Within r2SCAN+rVV10, an m-HfO2 (110) slab in vacuum (P21/c, 8 cation layers) (with 2 × (O replaced by 2 F) on each face per 38 Å² cell) (remark: not checked against measurements) is found to have a ⟨d_bond⟩ in cation layer 1 from the surface (both faces averaged) of 2.046 Å, a ⟨d_bond⟩ in cation layer 2 from the surface (both faces averaged) of 2.116 Å, a ⟨d_bond⟩ in cation layer 3 from the surface (both faces averaged) of 2.128 Å and a ⟨d_bond⟩ in cation layer 4 from the surface (both faces averaged) of 2.127 Å.
an unsupported 4-cation-layer (011) slab cleaved from ferroelectric o-ZrO2 (Pca21) (polar axis c, bare, faces named by its polarization as cut) was studied in r2SCAN+rVV10 (remark: not checked against measurements; the film left that phase as it relaxed, and what it became depends on the search), where its average nearest-neighbour bond length in cation plane 1 starting from the polarisation's positive face equals 2.116 Å, its average nearest-neighbour bond length in cation plane 2 starting from the polarisation's positive face equals 2.137 Å, its average nearest-neighbour bond length in cation plane 3 starting from the polarisation's positive face equals 2.137 Å and its average nearest-neighbour bond length in cation plane 4 starting from the polarisation's positive face equals 2.116 Å.